Computed values

When Mn2CrSi (Fm-3m) is calculated with DFT-r2SCAN, the saturation magnetisation μ_0M_s is 0.84 T and the P(EF) is -58 %.

We ran DFT-r2SCAN on Ca₂Ag₃InAl₄ (P4̄m2) and found that its dNN(Ag–Al) is 2.53 Å, its dNN(In–Al) is 2.73 Å and its dNN(Ca–Al) is 3.31 Å.

When Ca₂PdPt₄Ge₃ (P4̄m2) is calculated with DFT-r2SCAN, the spectral width of the hyperbolic regime is 0.00 eV and the average interband contribution to Im(ε) in the 800–2500 nm range is 36.

We ran DFT-r2SCAN on Ti₂NbV (F4̄3m) and found that its real part of the dielectric constant at a wavelength of 633 nm is 2.5 and its imaginary part of the dielectric function at 633 nm is 17.

When Ag2AuAsSe4 (I-4) is calculated with DFT-HSE06, the calculated energy band gap is 0.06 eV.

When V₂Zn₃ (I4/mmm) is calculated with DFT-r2SCAN, the rigidity modulus is 63.4 GPa, the E-modulus is 160 GPa, the Poisson's ratio ν is 0.26, the D_calc is 7.15 g/cm3, the bulk modulus B is 113 GPa and the universal elastic anisotropy index is 2.2.

We ran r2SCAN+rVV10 on HgIn₄Te₃ (Pmn2₁) and found that its rigidity modulus is 7.5 GPa, its E-modulus is 20.8 GPa, its Poisson's ratio ν is 0.39, its D_calc is 5.81 g/cm3, its bulk modulus B is 30.5 GPa and its universal elastic anisotropy index is 0.14.

We ran r2SCAN shifted to the HSE06 gap on TlCuZrF₇ (Cmcm) and found that its lowest photon energy with direct absorption coefficient α_dir ≥ 1 μm⁻¹ is 4.16 eV, its calculated energy difference ΔE (absorption onset minus band gap) is 0.01 eV, its lowest photon energy with direct absorption coefficient α_dir ≥ 10 μm⁻¹ is 5.66 eV, its α at 589 nm (direct transitions only) is 0.00 per μm and its ideal solar cell efficiency for a 0.5 μm thick absorber with direct absorption only is 0.0 %.